Calculated properties

Task: estimate the a hydrogen-like model (on r2SCAN's band mass) result for F on O's site in NaAlO2 [P41212] (remark: a hydrogen-like estimate).
Answer: deepest defect level from the nearest band edge (HSE06) 0.17 eV and EC − ED of the dopant (HSE06) 0.17 eV

Task: estimate the r²SCAN result for tetragonal TaSiTe(001) surface [P4/nmm].
Answer: work function φ 4.29 eV

Task: estimate the r²SCAN result for hexagonal KNa₂SrPd₆B₂ [P6/mmm].
Answer: modulus of elasticity in shear 26 GPa and elastic modulus 68 GPa

Task: estimate the r²SCAN result for rhombohedral Ti₂CBi₂(0001) surface [R-3m].
Answer: work function φ 4.10 eV

Q: What does r2SCAN+rVV10 give for orthorhombic Mg₆Cd₂S₇Cl₂ [Immm]?
A: The E_f is -1.54 eV atom⁻¹.

Task: estimate the r²SCAN result for orthorhombic Rh₇PdZn₆Te [Pmm2].
Answer: magnetization M 0.00 μB per atom

Q: What does HSE give for CrICl [Pmmn]?
A: The calculated smallest direct gap is 3.29 eV.

Task: estimate the r²SCAN result for orthorhombic Sr₂MgPt₂(114) surface [Immm].
Answer: E_surf 0.80 J/m^2